{"compound": "orthorhombic YPd5Tl", "space_group": "Cmmm", "method": "r2SCAN meta-GGA", "total magnetic moment per atom [Bohr magnetons per atom]": 0.00}
{"compound": "monoclinic Ga5GeBiAs3", "space_group": "Cm", "method": "r2SCAN meta-GGA", "theoretical density [g cm⁻³]": 5.82, "energy above the convex hull of competing phases [meV atom⁻¹]": 56, "cohesive energy per atom [eV/atom]": 3.12, "electronic density of states at the Fermi level N(E_F) [per eV per atom]": 0.18}